- Ba2Sr6RhIn in Fm-3m: r2SCAN site-resolved magnetic moment (Ba) 0.12 μB, site-resolved magnetic moment (Rh) 0.25 μB, site-resolved magnetic moment (In) -0.33 μB
- Ni4CoFeS8 in F-43m: r2SCAN site-resolved magnetic moment (Ni) -0.79 μB, site-resolved magnetic moment (Co) 1.99 μB, site-resolved magnetic moment (Fe) 3.06 μB
- Rh₂HfGa in #225: r2SCAN site-resolved magnetic moment (Rh) 0.19 μB
- K₂TlCuCl₆ in #87: r2SCAN+rVV10 site-resolved magnetic moment (Cu) 0.09 μB
- AgCo₅S₈ in #216: r2SCAN site-resolved magnetic moment (Ag) -0.03 μB
- PbIr₂O₆ in #162: r2SCAN site-resolved magnetic moment (Ir) 0.43 μB, site-resolved magnetic moment (O) 0.12 μB
- YSc₅ in #189: r2SCAN site-resolved magnetic moment (Y) 0.30 μB
- La₂CoCuAu in #63: r2SCAN site-resolved magnetic moment (La) -0.07 μB, site-resolved magnetic moment (Co) 1.49 μB